First-principles data

crystal; functional; remark; Allen-Feldman thermal conductivity at 300 K [W/(m K)]; thermal diffusivity at 300 K [mm²/s]
amorphous SiB2.292N0.875 (2.446 g/cm3); r²SCAN+rVV10; "a learned potential made the glass; the alloy has partly unmixed; this method failed its lab check; its conductivities tend to be low"; 1.06; 0.483
amorphous tantalum niobium lanthanum oxide (Ta0.6Nb0.23La0.17O2.33); r²SCAN+rVV10; "a learned potential made the glass; this method failed its lab check; its conductivities tend to be low"; 0.653; 0.303
amorphous Hf41Si32Al27 oxide; r²SCAN+rVV10; "a learned potential made the glass; this method failed its lab check; its conductivities tend to be low"; 0.696; 0.318
amorphous Si0.568N0.432:H (26 at.% H, 2.024 g/cm3); r²SCAN+rVV10; "a learned potential made the glass; this method failed its lab check; its conductivities tend to be low"; 0.627; 0.380
amorphous Si-O (7 at.% O, balance Si, 2.329 g/cm3); r²SCAN+rVV10; "a learned potential made the glass; this method failed its lab check; its conductivities tend to be low"; 0.748; 0.443
amorphous tantalum titanium bismuth oxide (Ta0.5Ti0.3Bi0.2O2.15); r²SCAN+rVV10; "a learned potential made the glass; this method failed its lab check; its conductivities tend to be low"; 0.725; 0.310
amorphous As-Te-Se (32 at.% Te and 25 at.% Se, balance As); r²SCAN+rVV10; "a learned potential made the glass; this method failed its lab check; its conductivities tend to be low"; 0.132; 0.102
amorphous hafnium lanthanum silicon oxide (Hf0.6La0.27Si0.13O1.865); r²SCAN+rVV10; "a learned potential made the glass; this method failed its lab check; its conductivities tend to be low"; 0.727; 0.317
amorphous Si28.5Ca14.7O27.3N29.6; r²SCAN+rVV10; "a learned potential made the glass; this method failed its lab check; its conductivities tend to be low"; 0.954; 0.470
amorphous zirconium magnesium oxide (Zr0.69Mg0.31O1.69); r²SCAN+rVV10; "a learned potential made the glass; this method failed its lab check; its conductivities tend to be low"; 1.09; 0.422
amorphous tin silicon zinc oxide (Sn0.52Si0.26Zn0.22O1.78); r²SCAN+rVV10; "a learned potential made the glass; this method failed its lab check; its conductivities tend to be low"; 0.673; 0.292
amorphous HZO (Hf:Zr = 62:38); r²SCAN+rVV10; "a learned potential made the glass; this method failed its lab check; its conductivities tend to be low"; 0.894; 0.355
amorphous IGTO (Ga:In:Sn = 46:35:19); r²SCAN+rVV10; "a learned potential made the glass; this method failed its lab check; its conductivities tend to be low"; 0.785; 0.314
amorphous tantalum scandium hafnium silicon oxide (Ta0.52Sc0.26Hf0.17Si0.05O2.13); r²SCAN+rVV10; "a learned potential made the glass; this method failed its lab check; its conductivities tend to be low"; 0.786; 0.328
amorphous tantalum hafnium lanthanum niobium oxide (Ta0.48Hf0.26La0.15Nb0.11O2.22); r²SCAN+rVV10; "a learned potential made the glass; this method failed its lab check; its conductivities tend to be low"; 0.706; 0.307
amorphous tantalum barium germanium oxide (Ta0.75Ba0.13Ge0.12O2.245); r²SCAN+rVV10; "a learned potential made the glass; this method failed its lab check; its conductivities tend to be low"; 0.598; 0.280
amorphous Zr67Al33 oxide; r²SCAN+rVV10; "a learned potential made the glass; this method failed its lab check; its conductivities tend to be low"; 1.06; 0.424
amorphous Nb53Ta47 oxide; r²SCAN+rVV10; "a learned potential made the glass; the cells have voids; this method failed its lab check; its conductivities tend to be low"; 0.664; 0.322
amorphous silicon aluminum boron oxide (Si0.52Al0.35B0.13O1.76); r²SCAN+rVV10; "a learned potential made the glass; this method failed its lab check; its conductivities tend to be low"; 0.880; 0.485
amorphous SiB7.5N1.5 (2.356 g/cm3); r²SCAN+rVV10; "a learned potential made the glass; this method failed its lab check; its conductivities tend to be low"; 1.29; 0.544
amorphous S-Ge-Te (35 at.% Ge and 15 at.% Te, balance S); r²SCAN+rVV10; "a learned potential made the glass; this method failed its lab check; its conductivities tend to be low"; 0.187; 0.143
amorphous Sn52In38Zn10 oxide; r²SCAN+rVV10; "a learned potential made the glass; this method failed its lab check; its conductivities tend to be low"; 0.813; 0.327
amorphous Si27.4Al12.9O30.4N29.2; r²SCAN+rVV10; "a learned potential made the glass; this method failed its lab check; its conductivities tend to be low"; 1.24; 0.588
amorphous aluminum silicon barium oxide (Al0.41Si0.35Ba0.24O1.555); r²SCAN+rVV10; "a learned potential made the glass; this method failed its lab check; its conductivities tend to be low"; 0.682; 0.365
amorphous IGZO (Ga:Zn:In = 50:27:23); r²SCAN+rVV10; "a learned potential made the glass; this method failed its lab check; its conductivities tend to be low"; 0.803; 0.309
amorphous Al58Hf27Si15 oxynitride with 50% N; r²SCAN+rVV10; "a learned potential made the glass; this method failed its lab check; its conductivities tend to be low"; 0.878; 0.379
amorphous silicon lanthanum titanium oxide (Si0.55La0.25Ti0.2O1.875); r²SCAN+rVV10; "a learned potential made the glass; this method failed its lab check; its conductivities tend to be low"; 0.698; 0.352
amorphous lanthanum zirconium germanium oxide (La0.53Zr0.4Ge0.07O1.735); r²SCAN+rVV10; "a learned potential made the glass; this method failed its lab check; its conductivities tend to be low"; 0.769; 0.340
amorphous Se-As (49 at.% As, balance Se); r²SCAN+rVV10; "a learned potential made the glass; this method failed its lab check; its conductivities tend to be low"; 0.153; 0.111
amorphous Sb-S-Ge (37 at.% S and 8 at.% Ge, balance Sb); r²SCAN+rVV10; "a learned potential made the glass; this method failed its lab check; its conductivities tend to be low"; 0.160; 0.119
amorphous B0.147C0.853:H (32 at.% H, 2.536 g/cm3); r²SCAN+rVV10; "a learned potential made the glass; the glass is under strong stress; this method failed its lab check; its conductivities tend to be low"; 1.69; 0.808
amorphous tin aluminum indium gallium oxide (Sn0.29Al0.25In0.24Ga0.22O1.645); r²SCAN+rVV10; "a learned potential made the glass; this method failed its lab check; its conductivities tend to be low"; 0.841; 0.333